First-principles data

barium aluminum tantalate (Ba2AlTaO6) (Fm-3m, cubic) was studied in PBEsol, where its static k value equals 23.6.
ZnSiPSb (Cc) (-1.5% biaxial strain in the (001) plane) was studied in r2SCAN (remark: doubtful), where its static k value equals 13.6.
Cd2Zn3S2Se3 (Imm2, orthorhombic) (+0.5% (001) biaxial strain) was studied in PBEsol (remark: doubtful), where its static k value equals 10.5.
Within PBEsol, AgTeO (P1, triclinic) (-2% (001) biaxial strain) (remark: doubtful) is found to have a static k value of 20.0.
Zn6S2TeSe3 (P1) was studied in PBEsol, where its static k value equals 10.3.
SrYCuS3 (Cmcm, orthorhombic) was studied in PBEsol, where its static k value equals 15.2.
Within PBEsol, MgAl2GeO6 (R3) (on the lattice of MgAl2SnO6) is found to have a static k value of 13.1.
Mg3Zn2Te5 (I-4m2) was studied in r2SCAN+D3(BJ), where its static k value equals 8.4.
LiYPdGe (F-43m, cubic) was studied in PBEsol (remark: doubtful), where its static k value equals 26.5.
Within r2SCAN, cubic BAs (F-43m) (at 6 GPa) is found to have a static k value of 9.3.
Mg2CdZnS4 (I-42m, tetragonal) was studied in r2SCAN, where its static k value equals 7.5.
Within r2SCAN+D3(BJ)-ATM, Ir4P4TeS3 (R3) is found to have a static k value of 17.1.